Calculated properties

Formula	Space group	Case	Theory	Result
Al4SnSiTe2	#82	+1% biaxial strain in the (001) plane	HSE06 hybrid DFT	length of lattice vector a 6.139 Å; unit cell dimension c 12.11 Å; D_calc 3.711 g/cm³; average nearest-neighbor distance ⟨dNN⟩ 2.551 Å; minimum first-shell coordination distance d_min of Al 2.451 Å; longest Al–X distance (X = first-shell neighbor) 2.779 Å
Cd4Zn2S3Te3	#8	+0.5% biaxial strain in the (001) plane	HSE06 hybrid DFT	length of lattice vector a 22.89 Å; unit-cell parameter b 4.276 Å; unit cell dimension c 6.899 Å; D_calc 5.210 g/cm³; average nearest-neighbor distance ⟨dNN⟩ 2.548 Å; minimum first-shell coordination distance d_min of S 2.435 Å